| compound | space group | case | functional | remark | result |
|---|---|---|---|---|---|
| Li4BaAs2(11-20) surface | No. 166 | 11.1 Å slab | HSE06 | - | calculated minimum direct band gap 1.577 eV |
| La3Rh2Pt7 | No. 12 | V_Rh^×, 36 atoms per supercell, pure elements as reference | MACE-MPA-0 (machine-learned potential) | - | ΔE_f 0.63 eV |
| BiBO3 | P21/c | As substituting for Bi, 1 in 8 | HSE06 | - | lattice parameter along the a axis 6.632 Å; lattice parameter b 5.089 Å; cell parameter along the c axis 8.389 Å; average nearest-neighbor distance at the 6-coordinate dopant site 2.348 Å; relative variation of the volume per atom 0.439 % |
| WAg(001) surface | No. 67 | 9.3 Å slab | HSE06 | - | electronic DOS in a window of about ±0.2 eV centered on the Fermi energy 0.468 states/eV per atom |
| Co4Pd2Ni | R3m | - | r2SCAN | - | E_f 0.07 eV per atom |
| V4CrMn(110) surface | No. 123 | 6.1 Å slab | LDA | - | electronic DOS in a window of about ±0.2 eV centered on the Fermi energy 1.469 states/eV per atom |
| La6As2P3Se | No. 2 | As_P^× (site 2 of 2), 36 atoms per supercell, pure elements as reference | HSE06 | doubtful: it includes the strain energy of another functional's geometry | ΔE_f -0.02 eV |
| Rh2Pt5 | C2/m | (001) surface, 6.1 Å film | r2SCAN | - | electronic DOS in a window of about ±0.2 eV centered on the Fermi energy 1.701 states/eV per atom |